crystal & case & theory & remark & attractive interaction energy with a neighbouring Cu vacancy (negative if repulsive) [eV] \\
\hline
substitutional lanthanum on an copper site in a-Cu$_{50}$Ta$_{50}$ & averaged over sites & PBEsol on r2SCAN geometries & not checked against measurements; a learned potential made the glass; some hops differ from the host atom's; only 2 sites gave a value; sites were chosen for an easy hop of the host's atom & 1.08 \\